When a Hf dopant on a Zr site (HfZr) (site 2 of 2) in monoclinic ordered Zr0.5Ti0.5N [C2/m] (Hf doping level: 11.1%) is calculated with DFT (LDA), the density of states N(E) averaged over approximately E_F ± 0.4 eV is 0.405 states/eV per atom.
When a neutral Se-on-Ni antisite in NiAsSe [P213] (24-atom cell) is calculated with DFT-PBE, the density of states N(E) averaged over approximately E_F ± 0.4 eV is 0.474 states/eV per atom.
When hexagonal WTaTe4 [P-6m2] is calculated with DFT-PBE (remark: doubtful: the average over energy may be far from the value at the Fermi level itself, and can even change the other way), the density of states N(E) averaged over approximately E_F ± 0.4 eV is 0.438 states/eV per atom.
When orthorhombic ZrN [Cmcm] (-1.5% biaxial strain in the (11-20) plane) is calculated with rev-vdW-DF2, the density of states N(E) averaged over approximately E_F ± 0.4 eV is 0.250 states/eV per atom.
When neutral Si on the Ge site (SiGe) (next to 2 Ge, 3 Si and 5 W) in orthorhombic WGeSi [Amm2] (24-atom supercell) is calculated with DFT-PBEsol, the density of states N(E) averaged over approximately E_F ± 0.4 eV is 0.200 states/eV per atom.
When a Br dopant on a Se site (BrSe) (site 5 of 8) in trigonal Mo2WTaSe8 [P3m1] (1/24 substitution) is calculated with GFN1-xTB (tight binding), the density of states N(E) averaged over approximately E_F ± 0.4 eV is 0.218 states/eV per atom.
We ran GFN1-xTB (tight binding) on neutral Ti on the Nb site (TiNb) in hexagonal TiNbS4 [P-6m2] (24-atom supercell) (remark: doubtful: it relaxed to a cell whose proportions differ from the given one's by over 8%) and found that its density of states N(E) averaged over approximately E_F ± 0.4 eV is 0.809 states/eV per atom.
We ran DFT (LDA) on a neutral S vacancy defect (VS) (site 2 of 4) in monoclinic ordered Ta0.75Nb0.25S2 [Cm] (24-atom supercell) (remark: doubtful) and found that its density of states N(E) averaged over approximately E_F ± 0.4 eV is 0.505 states/eV per atom.
When orthorhombic MoW2Si6 [Fmmm] is calculated with WC, the density of states N(E) averaged over approximately E_F ± 0.4 eV is 0.130 states/eV per atom.
When rhombohedral ordered Si2.5Ge1.5C [R3m] is calculated with GFN1-xTB (tight binding), the density of states N(E) averaged over approximately E_F ± 0.4 eV is 0.090 states/eV per atom.
When monoclinic ordered Ba0.5Sr0.5Si2 [P2/m] is calculated with DFT-PBEsol, the density of states N(E) averaged over approximately E_F ± 0.4 eV is 0.292 states/eV per atom.
We ran vdW-DF-C09 on cubic ordered IrIn1.25Ga0.75 [P-43m] and found that its density of states N(E) averaged over approximately E_F ± 0.4 eV is 0.443 states/eV per atom.